compound	space group	case	functional	remark	γ_surf [J m⁻²]
GaSn2Sb	I-42d	(110) surface, 11.2 Å film	vdW-DF-cx	doubtful: it includes the strain energy of another functional's geometry	0.7
Pt5NiGe4	Amm2, orthorhombic	(0 1 0) surface plane, 6.9 Å thick film	HISS	doubtful: it includes the strain energy of another functional's geometry	1.3
TiNb2Mo3	Amm2	(010) surface, 4.6 Å film	HISS+SOC	doubtful: it includes the strain energy of another functional's geometry	2.8
LaPdAuAg	R3m, rhombohedral	(11-20) surface plane, 9.2 Å thick film	r²SCAN	-	1.0
Heusler TiCo2Si	-	(1 1 0) surface plane, 4.0 Å thick film	PBEsol	-	2.1
TiTa6W5	Immm, orthorhombic	(0 0 1) surface plane, 13.6 Å thick film	PET-OMat-S (machine-learned potential)	-	2.7
PdPtGe	I-4m2, tetragonal	(1 0 0) surface plane, 7.9 Å thick film	PBEsol	-	1.4
TiCoSn	P63/mmc, hexagonal	(11-20) surface plane, 8.8 Å thick film	r²SCAN	-	1.6
ZrTiCu	I4mm, tetragonal	(1 1 0) surface plane, 8.6 Å thick film	r²SCAN	-	2.0
MgAu8Al2	C2/m	(110) surface, 7.7 Å film	PET-OMAD-S (machine-learned potential)	-	1.2
TaCoNiAl	F-43m, cubic	(1 1 0) surface plane, 4.2 Å thick film	HSE06	doubtful: it includes the strain energy of another functional's geometry	2.2
YCoGe2	Cmcm, orthorhombic	(1 0 0) surface plane, 6.1 Å thick film	HSE06	doubtful: it includes the strain energy of another functional's geometry	1.5